| compound | symmetry | system | method | remark | result |
|---|---|---|---|---|---|
| CeAl2Ge2 | P-3m1 | - | DFT (r2SCAN) | - | computed VBM–CBM gap 0.00 eV |
| SrBaLi2Sb2 | P-3m1, #164 | (11-20) surface, 7.2-Å-thick slab | DFT (r2SCAN) | - | ionisation energy 3.63 eV |
| ZnV2O4 | I41/amd | - | DFT (r2SCAN) | not the ground state; doubtful: the cell's symmetry or starting geometry may have kept it from a lower structure | D(E) averaged from about 0.4 eV below to about 0.4 eV above EF 0.510 states/eV per atom |
| double perovskite AlO6Sr2Ta | - | substitutional Bi impurity at the Al site, 1 in 4 | DFT (r2SCAN) | - | lattice parameter a 7.945 Å; average distance from the dopant site to its 6 nearest neighbors 2.214 Å; change in average atomic volume 5.914 % |